{"formula": "a shorted capacitor of polar (Pca21) Hf0.5Zr0.5O2 (001) between Mo(110) electrodes", "case": "8 cation planes thick, ordered alloy, bcc Mo strained to fit the film, abrupt single-domain model, polarization counted from cubic fluorite, with W in place of all the outermost cations and 1 O added for each outermost cation at its top interface, polarized toward the top interface", "xc": "r2SCAN+rVV10", "remark": "not checked against measurements", "Ez in the film (+z along the out-of-plane polarization) [MV/cm]": -0.1}
{"formula": "Al(CH3CH(CH2)CH3)2(dmap) adsorbed on Al-terminated NiAl(100)", "case": "dmap: 1-dimethylamino-2-propoxide", "xc": "rev-vdW-DF2", "length of the C–O bond in the adsorbed state [Å]": 1.45, "longest C-N bond length in the adsorbate [Å]": 1.51}
{"formula": "a-SiO2 (4.1 OH/nm²)", "case": "reaction O-H* + SiI4 → O-SiI3* + HI (first ligand exchange), simulation box cross-sectional area: 1.45 nm2", "xc": "rev-vdW-DF2//r2SCAN+rVV10", "remark": "r2SCAN+rVV10 missed its lab check on barriers; one patch of a glass that a learned potential made", "transition-state energy above the adsorbed reactants [eV]": 1.18, "saddle-point energy relative to the reactant asymptote [eV]": 0.40, "reverse barrier from the adsorbed products [eV]": 1.09, "effective barrier with desorption included (largest climb from any state to a later one along the reaction path) [eV]": 1.18}
{"formula": "zinc-blende GaSb", "sg": "F-43m, #216", "case": "gallium–hydrogen defect pair (Ga(Sb)–H(i)), net charge -1 e", "xc": "r2SCAN", "remark": "such values missed their lab check, which had only other elements; one k-point can split like atoms by about 0.3 eV", "initial-state chemical shift of the gallium 2p binding energy for one atom 0.9 Å from the centre of the defect, referenced to the perfect lattice [eV]": -1.36, "initial-state chemical shift of the gallium 2p binding energy for one atom 2.5 Å from the centre of the defect, referenced to the perfect lattice [eV]": -0.35, "initial-state Ga 2p core-level binding-energy shift relative to the perfect crystal, averaged over 3 atoms 2.7 Å from the defect center [eV]": -0.72, "initial-state Sb 3d core-level binding-energy shift relative to the perfect crystal, averaged over 3 atoms 4.0 Å from the defect center [eV]": -0.13, "initial-state Sb 3d core-level binding-energy shift relative to the perfect crystal, averaged over 2 atoms 4.3 Å from the defect center [eV]": -0.24, "initial-state Sb 3d core-level binding-energy shift relative to the perfect crystal, averaged over 2 atoms 4.4 Å from the defect center [eV]": -0.24}
{"formula": "a free-standing (001) film of 6 cation layers cut from tetragonal (P42/nmc) HfO2", "case": "indexed on a 3.6 × 3.6 × 5.2 Å cell, with 2 NH3 taken up on each face per 25 Å² cell", "xc": "r2SCAN+rVV10", "remark": "not checked against measurements; the bare film is only metastable; it may have no barrier to the lower form; sensitive to the arrangement of H; only metastable", "ΔIP vs. bare film (bulk VBM reference, mean of both surfaces) [eV]": -3.68}
{"formula": "pristine platinum (111) substrate", "case": "N atom (in H3N2; bonded to 2 H and N, and to Pt of the surface) of the adsorbed product of the step N2H4 → NHNH2* + H* (N2H4 dissociates at a bond to H), adsorbed at a surface density of 0.94 × 10¹⁴ per cm²", "xc": "r2SCAN ΔSCF on r2SCAN+rVV10 geometries", "remark": "not checked against measurements; the program warned about the relaxation's electronic state; the product may have lower forms", "N 1s CLS (reference: N bonded to 2 H and N in N2H4 gas, adsorbate-free surface WF added) [eV]": 0.48, "N 1s BE shift due to initial-state effects (reference: N attached to 2 H and one other N in an isolated N2H4 molecule, after addition of the work function of the surface without adsorbate) [eV]": 4.29, "screening contribution to the N 1s binding energy shift with respect to N bound to 2 H and N in gaseous N2H4 (adsorbate-free surface work function added) [eV]": -3.81}
{"formula": "pristine Ru(0001) slab", "case": "band of the O-C stretch of CH2 bonded to O and Ru (mixed with the wag of CH2 bonded to O and Ru; one mode per cell) at the reacting site after the step OMe* → H2C=O* + H* (earlier: OMe is adsorbed alone), computational cell 1.0 nm² in area", "xc": "PBEsol", "remark": "such values missed their lab check in r2SCAN+rVV10; the product may have lower forms", "harmonic normal-mode frequency [1/cm]": 924}
{"formula": "methyl-terminated OSG (SiCOH) with Me/Si ≈ 0.33 (Si30C10O55H30 cell)", "case": "reaction Si-O + CH3OH → Si-OCH3 + H-O of one molecule with one Si-O bond, one typical bond, r = 1.6 Å, θ(Si–O–Si) = 147°, nearest neighbors of attacked Si: 4 O, of leaving O: 2 Si", "xc": "rev-vdW-DF2 on r2SCAN+rVV10 geometries", "remark": "the same calculation in r2SCAN+rVV10 missed its lab check on reaction energies; the glass is a bond-switching model", "reaction energy relative to the gas-phase molecule and the pristine glass (negative = exothermic) [eV]": 0.22}